DFT results

HSE06 predicts that an O vacancy (charge +1; the missing O was bonded to 3 In; nearest metals In at 2.0 Å, In at 2.1 Å, In at 2.9 Å, In at 3.2 Å and In at 3.7 Å) in amorphous In-Zn-O with In:Zn = 2:1 (remark: not checked against measurements; a learned potential made the glass; it may ionize in a larger cell) has an energy relative to the mean of the two neighbouring charge states (positive if this form is never stable) of 0.29 eV. HSE06 predicts that an O vacancy (charge +1; the missing O was bonded to 2 In and 2 Zn; nearest metals Zn at 1.7 Å, In at 2.3 Å, In at 2.8 Å, Zn at 3.1 Å and Ga at 3.1 Å) in amorphous In-Ga-Zn oxide (In:Ga:Zn = 1:1:2) (remark: not checked against measurements; a learned potential made the glass; it may ionize in a larger cell) has an energy relative to the mean of the two neighbouring charge states (positive if this form is never stable) of 0.37 eV. HSE06 predicts that an O vacancy (charge +1; the missing O was bonded to 1 In, 2 Ga and 1 Zn; nearest metals Ga at 1.7 Å, Zn at 1.9 Å, In at 2.5 Å, Ga at 2.7 Å and Ga at 3.0 Å) in non-crystalline In–Ga–Zn oxide with [In]:[Ga]:[Zn] = 1:3:6 (remark: not checked against measurements; a learned potential made the glass; it may ionize in a larger cell) has an energy relative to the mean of the two neighbouring charge states (positive if this form is never stable) of 0.95 eV. HSE06 gives an O vacancy holding one H (charge 0; as H on metal; the missing O was bonded to 1 In, 1 Ga and 1 Zn; nearest metals Ga at 1.6 Å, In at 1.8 Å, Ga at 2.6 Å, Ga at 3.5 Å and Ga at 3.6 Å) in glassy InGaZnO₄ (remark: not checked against measurements; a learned potential made the glass; the structure isn't a minimum in HSE06) an energy relative to the mean of the two neighbouring charge states (positive if this form is never stable) of 1.54 eV. HSE06 predicts that an O vacancy (charge +1; the missing O was bonded to 2 Ga and 1 Zn; nearest metals Ga at 1.9 Å, Ga at 1.9 Å, Zn at 2.6 Å, Ga at 3.1 Å and Ga at 3.3 Å) in amorphous Ga-Zn-O with Ga:Zn = 5:1 (remark: not checked against measurements; a learned potential made the glass) has an energy relative to the mean of the two neighbouring charge states (positive if this form is never stable) of 0.98 eV. HSE06 predicts that an O vacancy (charge +1; the missing O was bonded to 4 Zn; nearest metals Zn at 1.8 Å, Zn at 2.0 Å, Zn at 2.1 Å, Ga at 2.9 Å and Zn at 3.0 Å) in amorphous Ga-Zn-O with Ga:Zn = 1:2 (remark: not checked against measurements; a learned potential made the glass) has an energy relative to the mean of the two neighbouring charge states (positive if this form is never stable) of 0.62 eV. HSE06 predicts that an O vacancy (charge +1; the missing O was bonded to 1 In and 3 Zn; nearest metals Zn at 1.9 Å, Zn at 2.0 Å, Zn at 2.4 Å, In at 2.6 Å and Zn at 3.1 Å) in amorphous In-Zn oxide (In:Zn = 1:3) (remark: not checked against measurements; a learned potential made the glass; it may ionize in a larger cell) has an energy relative to the mean of the two neighbouring charge states (positive if this form is never stable) of 0.43 eV. HSE06 predicts that an O vacancy holding one H (charge 0; as H on metal; the missing O was bonded to 2 In, 1 Ga and 1 Zn; nearest metals Zn at 2.0 Å, In at 2.3 Å, In at 2.3 Å, Ga at 2.3 Å and Ga at 3.3 Å) in non-crystalline In–Ga–Zn oxide with [In]:[Ga]:[Zn] = 4:1:1 (remark: not checked against measurements; a learned potential made the glass; it may ionize in a larger cell) has an energy relative to the mean of the two neighbouring charge states (positive if this form is never stable) of 0.53 eV.